Q: What does rev-vdW-DF2//r2SCAN+rVV10 give for the reaction O-[C3H9Si]* + Ru(EtCp)2 → O-Ru(EtCp)* + [C3H9Si]EtCp (Ru(EtCp)2 = bis(ethylcyclopentadienyl)ruthenium) at a full inhibitor layer of hexamethyldisilazane (bound by SiMe3(NHSiMe3) + H* → SiC3H9* + SiC3H11N; 0.7 per nm²) on amorphous SiO2 with a methylated surface, used as a model of SiOCH, having 2.8 Si-CH3 and 1.4 OH per square nanometer (surface cell area 1.45 nm²) (remark: not checked against measurements; from a constrained structure, not a true saddle; one patch of a glass that a learned potential made; the slab may have a lower form)?
A: The transition-state energy (relative to the separated reactants) is 3.71 eV and the activation barrier (from the adsorbed state) is 4.36 eV.